Calculations on TbCrMn11 (Imm2) with GGA-PBE yield an a-axis lattice constant of 4.658 Å, a b-axis length of 8.331 Å and a c lattice constant of 8.279 Å. Calculations on cuprite (Cu2O) (-1.5% [111] uniaxial strain) with GGA-PBEsol yield an a-axis lattice constant of 4.231 Å, a density ρ of 6.275 g/cm³, a nearest-neighbor distance averaged over all atoms of 1.832 Å, a shortest O nearest-neighbour distance of 1.831 Å, a maximum distance from O to its first-shell neighbors of 1.833 Å and an avg. transverse strain εT of 0.715 %. When unstrained Cu2O (Pn-3m) is measured, the density is 6.14 g/cm³ (298 K). When unstrained Cu2O (cubic, Pn-3m) is measured, a = 4.26 Å. With GGA-PBEsol, we obtain for RuCuAg (I4mm) (+1.5% biaxial strain in the (110) plane) an a-axis lattice constant of 2.615 Å, a c lattice constant of 12.23 Å, a density ρ of 10.82 g/cm³, a nearest-neighbor distance averaged over all atoms of 2.607 Å, a shortest Ag nearest-neighbour distance of 2.615 Å and a maximum distance from Ag to its first-shell neighbors of 2.901 Å. Calculations on orthorhombic Fe3Co2 (Fmmm, No. 69) (+1.5% (001) biaxial strain) with GGA-PBEsol yield an a-axis lattice constant of 2.825 Å, a b-axis length of 4.004 Å, a c lattice constant of 19.55 Å, a density ρ of 8.568 g/cm³, a nearest-neighbor distance averaged over all atoms of 2.404 Å and a shortest Co nearest-neighbour distance of 2.398 Å.